DFT results

formula, space group, case, functional, remark, result
gaseous AlMe(SiH3)⁻, -, "singlet, anion of: methyl(silyl)aluminium", ωB97X-D3(BJ), -, ZPE 1.556 eV
amorphous-phase InGaZnO4, -, "In atom (bonded to 5 O; 3.20 Å from the defect) at interstitial H (charge -1; as H on metal; nearest metals Zn at 1.6 Å, Zn at 1.7 Å, In at 3.2 Å, In at 3.2 Å and Ga at 3.3 Å)", HSE06 on r2SCAN geometries, "such values missed their lab check, which had only other elements; a learned potential made the glass; usually not the lowest form at this charge", ¹¹⁵In quadrupolar coupling constant C_Q -151 MHz
4H-SiC, -, "Nb atom occupying a Si lattice site, polytype 4H, cubic (k) Si site, charge state +1, N_def = 1E20 cm^-3, carrier scattering of phonons omitted", r2SCAN + T-matrix and Boltzmann transport, this method missed its lab check on dopants that give free carriers; the defect's scattering is probably a little low, mean defect scattering rate of 2 THz phonons 0.81 ns⁻¹; mean defect scattering rate of 3 THz phonons 6.7 ns⁻¹; mean defect scattering rate of 4 THz phonons 76 ns⁻¹; mean defect scattering rate of 6 THz phonons 270 ns⁻¹; mean defect scattering rate of 8 THz phonons 93 ns⁻¹; mean defect scattering rate of 12 THz phonons 72 ns⁻¹
a-Al2O3 (7.2 OH/nm²), -, "reaction O-H* + MoO2Cl2 → O-MoO2Cl* + HCl at a full inhibitor layer of butyltrihydroxysilane (bound by Si(nBu)(OH)3 + OH* → SiC4H11O3* + H2O; 3.6 per nm²), less one molecule per cell,, 1.11 nm² periodic slab model", rev-vdW-DF2//r2SCAN+rVV10, not checked against measurements; one patch of a glass that a learned potential made; the separated products may be too high; the slab has a lower form, ΔE_rxn (separated reactants → separated products) -0.29 eV
"CH3C/Ti5Si3(0001), Si/Ti-terminated surface", -, periodic surface cell of 1.44 square nanometres, optB88-vdW//rev-vdW-DF2, not checked against measurements; its magnetic state may differ from rev-vdW-DF2's, "ΔE_f per adsorbate at 4.2 nm^-2 vs. CH4(g) and H2(g), mean 1.20 eV"
"SiH3F on Ni-terminated δ-Ni2Si(100), axes b < a < c", -, -, rev-vdW-DF2, -, change in zero-point energy upon adsorption -0.01 eV; q_Bader(ads) -0.01 e; Δφ on adsorption at 1.05 nm² per adsorbate 0.39 eV; ω_max of the adsorbate (harmonic) 2147 cm^-1
bare Ru(0001), -, "reaction C6H17N2Si* + H2 → SiMe2(NMe2)2 + H* at a full inhibitor layer of bis(dimethylamino)dimethylsilane (bound by SiMe2(NMe2)2 → SiC6H17N2* + ½ H2; 1.9 per nm²), 1.57 nm² cell, gas at 10 Pa", transition-state theory on optB88-vdW//r2SCAN+rVV10, r2SCAN+rVV10 missed its lab check on layers' densities and losses; the loss may only thin the layer; the reference surface relaxed to a lower form, "log10(r_net / s⁻¹) per site at 150 °C, competing reactions neglected -1.5; log10(r_net / s⁻¹) per site at 250 °C, competing reactions neglected -0.5; log10(r_net / s⁻¹) per site at 350 °C, competing reactions neglected 0.1; log10(r_net / s⁻¹) per site at 450 °C, competing reactions neglected 0.6"
alpha-quartz SiO2, #154, "B atom occupying a Si lattice site, total magnetic moment 1 μB for q = 0 and 0 μB for q = -1", r²SCAN, -, "configuration coordinate displacement ΔQ for the 0/-1 transition 4.25 amu^½ Å; max. atomic displacement, 0/-1 0.62 Å"
beta-Si3N4 (0001) with 6.0 OH and 6.0 NH groups per nm², -, "reaction O-H* + Hf(NMe2)4 → O-Hf(NMe2)3* + HNMe2 (Hf(NMe2)4 = tetrakis(dimethylamido)hafnium) at a full inhibitor layer of bis(dimethylamino)dimethylsilane (bound by SiMe2(NMe2)2 + H* → SiC4H12N* + C2H7N; 2.0 per nm²), less one molecule per cell,, 1.50 nm² surface unit cell, gas-phase pressure of 10 Pa", transition-state theory on optB88-vdW//r2SCAN+rVV10, not checked against measurements; an unconfirmed saddle; the slab has a lower form; with estimated vibrations, "log10 k_fwd (k_fwd in s⁻¹, adsorbed reactant) at 250 °C 11.5; log10(k_rev/s⁻¹) at 250 °C 9.8; log10 of the reactive sticking coefficient at 250 °C 0.0"
bare MgO (100) substrate, -, "C atom (bonded to 3 H and C; one of 2 alike) of intact adsorbed ZnEt2, 0.71 nm⁻² coverage", r2SCAN+rVV10, -, shortest C–H bond length 1.09 Å; longest C–H bond 1.10 Å; carbon–carbon bond length 1.54 Å; z − z(top heavy atom of the adsorbate-free surface) 3.4 Å
a-HfO2 (6.7 OH/nm²), -, "reaction HfCl4 → HfCl3* + Cl* at a full inhibitor layer of (dimethylamino)trimethylsilane (bound by SiMe3(NMe2) + H* → SiC3H9* + C2H7N; 2.5 per nm²), less one molecule per cell,, 1.19 nm² periodic slab model", ωB97M-V//r2SCAN+rVV10, not checked against measurements; in the adsorbed product the ligand only bridges to the surface; one patch of a glass that a learned potential made, energy of the adsorbed products relative to the separated reactants -2.42 eV
addition channel of the gas-phase CrO2Cl2 + CH3OH reaction leading to CrO(CH3O)(OH)Cl2, -, -, CCSD(T)//ωB97X-D3(BJ), "not checked against measurements; its basis overbinds saddles with such heavy atoms, so the barrier is probably too low", activation enthalpy ΔH‡ at 298 K for the singlet pathway from isolated reactants 137.1 kJ/mol